Computed values

[hybrid DFT (HSE06)] monoclinic HfO2 (space group P21/c, #14), W replacing Hf next to Al replacing Hf, charge -1, spin 1, about C1 symmetry, nucleus: O with 2 Hf at 2.04 to 2.11 Å and 1 W at 2.08 Å, 2.08 Å from the atom with the most spin: isotropic hyperfine parameter a for ¹⁷O = 1.97 MHz, electron–nuclear dipolar coupling constant T for ¹⁷O (A∥ = A_iso + 2T) = -2.97 MHz, ¹⁷O quadrupole coupling constant = -2.84 MHz, ηQ = 0.33, atomic spin population (Voronoi partitioning) = 0.080 electrons, atomic p spin population ρp (PAW sphere) = 0.023 electrons
[r2SCAN on HSE06 geometries] β-Ga2O3, vacant Ga site next to Ti replacing Ga, charge +1, spin 1/2, on the Ga site with 4 O at a mean 1.84 Å and the Ga site with 4 O at a mean 1.84 Å, about C2 symmetry, nucleus: O with 2 Ga at 1.98 to 1.99 Å, with the most spin, mean of 2 alike (remark: the ground state is unsure; may be spin-contaminated; in a test radical the isotropic part was over 25% off the all-electron value): isotropic hyperfine parameter a for ¹⁷O = -101 MHz, electron–nuclear dipolar coupling constant T for ¹⁷O (A∥ = A_iso + 2T) = -133 MHz